Simulation summary

crystal	symmetry	case	functional	chemical isomer shift of antimony with respect to InSb [mm/s]	Sb quadrupole coupling constant [mm/s]	V_zz at the Sb nucleus [×10²¹ V/m²]	EFG asymmetry (Sb)
trigonal PbBiSbO₆	P3̄1c, no. 163	121Sb Mössbauer spectroscopy	r2SCAN meta-GGA	7.68	-1.64	3.74	0.00
monoclinic CaSbO₂I	P2₁/m, no. 11	121Sb Mössbauer spectroscopy	r2SCAN meta-GGA	-4.92	14.26	-32.5	0.60
La4IrSb	P21/m	121Sb Mössbauer spectrum	r2SCAN meta-GGA	1.05	3.02	-6.88	0.26
hexagonal barium gold bismuth antimonide (Ba₂Au₂BiSb)	P6̄m2, no. 187	121Sb Mössbauer spectroscopy	r²SCAN+rVV10	0.83	12.23	-27.9	0.00